Calculated properties

crystal	space group	case	method	remark	result	measured
TiN	P6$_3$/mmc	started as P63/mmc	HSEsol	doubtful: it includes the strain energy of another functional's geometry	energy relative to the rocksalt structure 157.6 meV/atom	-
Pd	Fm-3m	-0.8% uniaxial strain along [111]	DFT-r2SCAN	-	lattice constant a 3.906 Å; density 11.87 g/cm³; mean distance to the nearest neighbour 2.752 Å; shortest distance from Pd to its first shell of neighbours 2.752 Å; longest distance from Pd to its first shell of neighbours 2.772 Å; mean transverse strain 0.286 %	unstrained Pd (Fm-3m): density = 12 g/cm³ (near STP); unstrained Pd (fcc, Fm-3m): a = 3.89 Å (298 K)
MoSi2-type Ti$_2$Pd	-	-	HSE03	-	lowest optical phonon at the zone centre (negative if imaginary) 149.1 cm⁻¹	-
CaI2	P-62m	-	DFT-r2SCAN	-	density 4.619 g/cm³; mean distance to the nearest neighbour 3.321 Å; lattice constant a 8.592 Å; lattice constant c 4.957 Å; mean distance from Ca to its 9 nearest neighbours 3.445 Å	CaI2 (hexagonal, P-3m1): density = 3.96 g/cm³
La$_2$Cu	R$\bar{3}$m	-	DFT-r2SCAN	-	volume 29.3 Å³/atom	-
CdZn$_3$SeTe$_3$	R3m	-	WC	-	hole mass (harmonic mean over directions) 0.183 m_e	-
Mo$_2$IrRh	P4/mmm	+2.4% biaxial strain in the (001) plane	DFT-r2SCAN	-	density of states within about 0.2 eV of the Fermi level 0.492 states/eV per atom; mean Fermi velocity 7.099 10⁵ m/s; energy relative to the unstrained cell 27.20 meV/atom; mean in-plane stress, positive in tension 12.33 GPa	-
PdPt	R$\bar{3}$m	-	DFT-HSE06	-	density of states within about 0.2 eV of the Fermi level 1.341 states/eV per atom; mean Fermi velocity 4.144 10⁵ m/s	-